DFT results

At the r²SCAN level, an O vacancy with added H and F near the interface of SiO2 on the polar faces of 4H-SiC (depth 0.9 Å in a-SiO2 from interface 1, on Si-face 4H-SiC (0001)) (remark: one site in one model; shallow levels aren't counted; its depth differs with its charge) shows a stable charge with the Fermi level at the VBM of 4H-SiC of 2 e and a stable charge with the Fermi level at the CBM of 4H-SiC of 0.00 e.